r2SCAN+rVV10 shifted to the HSE06 gap gives Na3PmAc2Te6 in C2/m a refractive index at 589 nm (at 36° from c) of 2.70, a refractive index at 589 nm (at 47° from a) of 2.88 and a refractive index at 589 nm (along b) of 2.88.
r2SCAN shifted to the HSE06 gap gives Ag2TiTeO6 in R3 a refractive index at 589 nm (across c) of 2.28 and a refractive index at 589 nm (along c) of 2.22.
r2SCAN+U shifted to the HSE06 gap predicts that NiLuCsO₃ in Cmcm has a refractive index at 589 nm (along a) of 1.93, a refractive index at 589 nm (along b) of 1.85 and a refractive index at 589 nm (along c) of 1.96.
r2SCAN+rVV10 shifted to the HSE06 gap gives Cs₂Zn₅(HPO₄)₆·4H₂O in P1̄ a refractive index at 589 nm (nearly perpendicular to the bc plane) of 1.55, a refractive index at 589 nm (at 24° from b) of 1.55 and a refractive index at 589 nm (along c) of 1.57.
r2SCAN+rVV10 shifted to the HSE06 gap gives Cr₂Se₃S in P3m1 a refractive index at 589 nm (across c) of 4.22 and a refractive index at 589 nm (along c) of 3.88.
r2SCAN shifted to the HSE06 gap predicts that SbO₅P in P2₁2₁2₁ has a refractive index at 589 nm (along a) of 1.70, a refractive index at 589 nm (along b) of 1.70 and a refractive index at 589 nm (along c) of 1.69.
r2SCAN+U shifted to the HSE06 gap gives MnZnO₃ in Pnma a refractive index at 589 nm (along a) of 2.99, a refractive index at 589 nm (along b) of 3.02 and a refractive index at 589 nm (along c) of 2.89.
r2SCAN+rVV10 shifted to the HSE06 gap gives C₄H₉ClN₂ in C2/c a refractive index at 589 nm (along b) of 1.65, a refractive index at 589 nm (nearly perpendicular to the bc plane) of 1.66 and a refractive index at 589 nm (at 8° from c) of 1.70.
r2SCAN+rVV10 shifted to the HSE06 gap predicts that AuCdCsTe₂ in Cmme has a refractive index at 589 nm (along a) of 2.66, a refractive index at 589 nm (along b) of 2.74 and a refractive index at 589 nm (along c) of 2.80.
r2SCAN shifted to the HSE06 gap gives PuScCaO₆ in P3̄1c a refractive index at 589 nm (across c) of 2.34 and a refractive index at 589 nm (along c) of 2.10.
r2SCAN+rVV10 shifted to the HSE06 gap predicts that EuN₂H₁₄B₂ in Pbcn has a refractive index at 589 nm (along a) of 1.64, a refractive index at 589 nm (along b) of 1.66 and a refractive index at 589 nm (along c) of 1.61.
r2SCAN+rVV10 shifted to the HSE06 gap predicts that Tl2Pb2US6 in C2/m has a refractive index at 589 nm (nearly perpendicular to the ab plane) of 2.87, a refractive index at 589 nm (at 5° from a) of 3.04 and a refractive index at 589 nm (along b) of 3.20.
r2SCAN+U+rVV10 shifted to the HSE06 gap predicts that FeCuKCl₅ in C2/c has a refractive index at 589 nm (along b) of 1.39, a refractive index at 589 nm (at 19° from c) of 1.68 and a refractive index at 589 nm (at 37° from a) of 1.82.
r2SCAN shifted to the HSE06 gap predicts that NpRhNa₂Se₄ in P2/m has a refractive index at 589 nm (along a) of 2.09, a refractive index at 589 nm (along b) of 2.77 and a refractive index at 589 nm (perpendicular to the ab plane) of 3.02.
r2SCAN shifted to the HSE06 gap predicts that Ga₃Li₂SbO₈ in R3̄m has a refractive index at 589 nm (across c) of 1.83 and a refractive index at 589 nm (along c) of 1.86.
r2SCAN shifted to the HSE06 gap gives La2CdGeO6 in R-3 a refractive index at 589 nm (across c) of 2.13 and a refractive index at 589 nm (along c) of 2.06.
r2SCAN shifted to the HSE06 gap predicts that Zn₃LuP₃ in P6₃/mmc has a refractive index at 589 nm (across c) of 3.86 and a refractive index at 589 nm (along c) of 3.89.
r2SCAN shifted to the HSE06 gap predicts that CsBa₂N₁₅ in Pnma has a refractive index at 589 nm (along a) of 1.81, a refractive index at 589 nm (along b) of 1.97 and a refractive index at 589 nm (along c) of 1.84.
r2SCAN shifted to the HSE06 gap predicts that PtLi₂H₄ in I4/mmm has a refractive index at 589 nm (across c) of 2.21 and a refractive index at 589 nm (along c) of 2.29.
r2SCAN+rVV10 shifted to the HSE06 gap gives C8H10N16O5 in C2/c a refractive index at 589 nm (at 23° from a) of 1.79, a refractive index at 589 nm (along b) of 1.94 and a refractive index at 589 nm (at 19° from c) of 2.34.
r2SCAN+rVV10 shifted to the HSE06 gap predicts that BaAg2GeSeS3 in Cm has a refractive index at 589 nm (at 4° from a) of 2.50, a refractive index at 589 nm (along b) of 2.73 and a refractive index at 589 nm (nearly perpendicular to the ab plane) of 2.76.
r2SCAN shifted to the HSE06 gap gives Cu₄BaP₁₀ in R3m a refractive index at 589 nm (across c) of 3.62 and a refractive index at 589 nm (along c) of 3.64.
r2SCAN+rVV10 shifted to the HSE06 gap predicts that BiMg₄CsSb₂ in P4/mmm has a refractive index at 589 nm (across c) of 3.56 and a refractive index at 589 nm (along c) of 3.57.
r2SCAN+U shifted to the HSE06 gap gives KMoO₅PCl in P4/nmm a refractive index at 589 nm (across c) of 1.75 and a refractive index at 589 nm (along c) of 1.92.